First-principles data

At the harmonic transition-state theory on optB88-vdW//rev-vdW-DF2 level, the reaction Mo((CH3)3CN)(NH3)* → Mo((CH3)3CN)* + NH3* on Mo/N-terminated β-Mo2N(001) (remark: the same calculation in rev-vdW-DF2 missed its lab check on barriers; the program warned about an electronic state) shows a log10 of the reverse rate coefficient in s⁻¹ per surface site at 300 °C, for unit coverages of the reacting species of 6.0.
At the harmonic transition-state theory on optB88-vdW//rev-vdW-DF2 level, the decomposition of surface-bound N2H4 to surface-bound NH2NH and H on Mo(110) with 10.7 coadsorbed O atoms per nm² (lateral cell area: 1.12 nm²) (remark: the same calculation in rev-vdW-DF2 missed its lab check on clean surfaces' barriers; the layer rearranges into a lower form than its reference; the layer has a lower arrangement that the search missed; the barrier may be too high, as the path starts above the reactants' lowest state) shows a log10 of the reverse rate coefficient in s⁻¹ per surface site at 300 °C, for unit coverages of the reacting species of -3.0.